First-principles data

Crystal & System & Theory & Remark & ¹⁷O quadrupolar coupling constant C_Q [MHz] & Quadrupolar asymmetry parameter η$_Q$ \\
\hline
reduced-density amorphous InGaZnO$_4$ (ρ = 5.53 g cm⁻³) & O atom (bonded to 2 In and 2 Zn; 3.42 Å from the defect) at an O vacancy holding one H (charge -1; as H on metal; the missing O was bonded to 2 In and 1 Ga; nearest metals In at 1.9 Å, Ga at 1.9 Å, In at 2.1 Å, Zn at 3.9 Å and Zn at 3.9 Å) & r2SCAN & such values missed their lab check; a learned potential made the glass; metals trap two of the electrons, and in HSE06 such forms are almost never as stable as charge +1 & 2.77 & 0.62 \\